monoclinic ordered BeZn<sub>2</sub>Te<sub>0.5</sub>SSe<sub>1.5</sub> in Cm, monoclinic by PBE (remark: doubtful: it includes the strain energy of another functional's geometry) -> energy of mixing ΔE<sub>mix</sub> (reference states: Be<sub>2</sub>Zn<sub>4</sub>S<sub>3</sub>Se<sub>3</sub> and Be<sub>2</sub>Zn<sub>4</sub>Te<sub>3</sub>Se<sub>3</sub>, both in space group P1) 28.87 meV per atom